* Y3B (R-3m, no. 166): r2SCAN meta-GGA cell volume per atom 27.7 Å³ per atom